| crystal | system | theory | remark | electron affinity [eV] |
|---|---|---|---|---|
| CdSn₃O₄ | two-dimensional crystal | GGA-PBEsol | doubtful | 3.6 |
| ordered GeSe₀.₅Te₀.₅ | two-dimensional crystal, +2% in-plane uniaxial strain perpendicular to the shortest lattice vector | PBE0@PBE | - | 3.1 |